Calculated properties

| Formula | Method | Remark | Activation enthalpy at 298 K (one step, from separated reactants) [kJ/mol] |
|---|---|---|---|
| gas-phase reaction AlEt2Cl + H2O → AlEt2(OH) + HCl | ωB97M(2)//ωB97M-V | not checked against measurements; the saddle lies below the separated products; the reactants first form a complex; the barrier from the reactants' complex may be much higher | 1.1 |